compound	space group	system	method	D(E) averaged from about 0.2 eV below to about 0.2 eV above EF [states/eV per atom]	average Fermi velocity [10⁵ m/s]	elastic strain energy [meV per atom]	avg. in-plane stress (+ = tension) [GPa]
Zr₃Ag	Pm3̄m	(001) in-plane biaxial strain of -0.5%	AM05	1.302	2.824	0.255	-0.512